- C40 VSi2 (space group P6222), (0001) surface, 8.4 Å film: r²SCAN net moment 0.28 μB/atom
- RuCoSi2(100) surface (space group P21), film 4.6 angstroms in thickness: LDA net moment 0.00 μB/atom
- CoPd(110) surface (space group Pmmm), film 6.4 angstroms in thickness: r²SCAN net moment 1.18 μB/atom
- β-FeB (space group Pnma): PBE net moment 0.61 μB/atom; vs measured: saturation moment per atom = 0.56 μB (extrapolated to 0 K)
- Mn3Ge (space group P63/mmc), (0001) surface, 6.3 Å film: PBE net moment 1.45 μB/atom
- AgCrSeTe(11-20) surface (space group R3m), film 7.5 angstroms in thickness: LDA net moment 0.75 μB/atom
- orthorhombic MnP (space group Pnma), (001) surface, 8.8 Å film: PBE net moment 0.89 μB/atom
- Ti3Co2NiGe3 (space group Amm2): PBE net moment 0.10 μB/atom
- Fe2CoRh (space group Fm-3m): PBEsol net moment 2.13 μB/atom
- AgCoAlO3 (space group Imm2): PBE+rVV10L (remark: not the ground state) net moment 0.50 μB/atom
- Fe2PBr (space group P4mm), sheet, 4 layers: rev-vdW-DF2 net moment 1.12 μB/atom
- rutile VO2 (space group P42/mnm): HSEsol net moment 0.33 μB/atom
- CrF2 (space group P21/c): PBE net moment 1.33 μB/atom
- Fe2TaVO8 (space group Amm2): PBE net moment 0.83 μB/atom
- hcp Co (space group P63/mmc), (0001) surface, 11.9 Å film: PBEsol net moment 1.67 μB/atom
- NdLaBr4 (space group C2/m): LDA net moment 0.68 μB/atom